Within rev-vdW-DF2, the surface reaction SiHCl3* → SiCl3* + H* over NiSi(111) (Ni/Si termination) at an acac coverage of 1.9 per nm² (1.54 nm² cell, acac: acetylacetonate) is found to have a dTS(Si-H), breaking bond of 1.57 Å, an imaginary frequency of the transition state (magnitude, rigid slab) of 99 cm^-1, a transition-state net Bader charge of the adsorbate of -0.13 e and a ΔE_ZPE‡ for the forward reaction of -0.04 eV.

the reaction Si2H6* → SiH3SiH2* + H* on Si-terminated CoSi2(111) precovered with 3.4 acac per nm² (1.49 nm² cell, acac: acetylacetonate) was studied in rev-vdW-DF2 (remark: the layer has a lower arrangement that the search missed; the surface itself rearranges; the layer rearranges into a higher form than its reference, and a lower one may exist), where its dTS(Si-H), breaking bond equals 1.74 Å, its imaginary frequency of the transition state (magnitude, rigid slab) equals 570 cm^-1, its transition-state net Bader charge of the adsorbate equals -0.28 e and its ΔE_ZPE‡ for the forward reaction equals -0.05 eV.